First-principles data

According to PBEsol, AuAl (space group Pm-3m) has an average volume per atom of 16.1 Å³/atom.
According to PBEsol, L12 TiRh3 has an intrinsic resistivity at 300 K of 11.4 micro-ohm cm.
At the r²SCAN level, Cr2Ru3Ir3 (space group Fmmm) (remark: doubtful) shows a density of states N(E) averaged over approximately EF ± 0.4 eV of 0.920 states/eV per atom, a spin polarisation near the Fermi level of 13.03 %, a Γ-point frequency of the computational cell's topmost phonon branch of 228.1 cm-1 and a largest atomic spin magnetic moment of 2.529 μ_B.
According to HISS, NaBaAgSnS4 (space group I-4) has a theoretical band gap of 2.75 eV.